Calculated properties

crystal  case  theory  remark  trace of the relaxation volume tensor for q = +1, E_F at the VBM [Å³]  relaxation volume for q = +1, E_F at the CBM [Å³]  slope of defect formation energy vs. (001) biaxial tensile strain, charge state +1, Fermi level at VBM [meV/%]  rate of change of formation energy with axial tensile strain, stress applied along [110] only, charge +1, electron chemical potential at the valence band maximum [meV/%]
c-BN  point defect Vac_N, in its lowest form at each charge  DD-r²SCAN  not checked against measurements  -0.8  -0.2  33  17